Computed values

Compound & Space group & Case & Functional & Remark & Result \\
\hline
ordered Ta$_{0.5}$Nb$_{0.5}$P(100) surface & Imm2 & 10.0 Å film & DFT (r2SCAN) & doubtful: it includes the strain energy of another functional's geometry & surface energy γ 2.8 J/m2 \\
BaNi$_{2}$AsP(100) surface & I4mm & 5.9 Å film & DFT (PBEsol) & - & theoretical band gap E$_{g}$ 0.0 eV \\